| compound | symmetry | method | result |
|---|---|---|---|
| orthorhombic Pt2ScSn2Ta | #31 | r2SCAN | electron density of states mass 1.4 m_e; effective density of conduction states at 300 K 4.3e+19 per cm³; distance to the next conduction band 0.00 eV; hole mass 0.82 m_e; hole density of states mass 1.2 m_e; effective density of valence states at 300 K 3.5e+19 per cm³ |
| tetragonal Ga2InY2 | #127 | r2SCAN | permittivity at 633 nm (ε1) 1.8; permittivity at 633 nm (ε2) 19 |
| monoclinic S2SeZr | #11 | HSE06 | computed least direct gap 1.35 eV; computed band gap with spin-orbit coupling 1.24 eV |
| monoclinic Cd3F8In2 | #12 | HSE06 | computed least direct gap 2.69 eV; computed band gap with spin-orbit coupling 2.49 eV |
| MgHf2Ti3N6 | C2/m | HSE06 | computed band gap 0.00 eV |
| rhombohedral O24P6Sn5 | #148 | r2SCAN | elastic constant (C15) 0.9 GPa |
| hexagonal AgIn3Pt2Y3 | #189 | r2SCAN | wavelength (dip in reflectance) 440 nm; reflectance (dip in reflectance) 46 % |
| tetragonal Cu2S4TiZn | #121 | r2SCAN | shear modulus 23.8 GPa; Young's modulus 65.2 GPa; Poisson ratio 0.37; density 4.06 g/cm³; hydrostatic bulk modulus 84.1 GPa; universal anisotropy index 0.60 |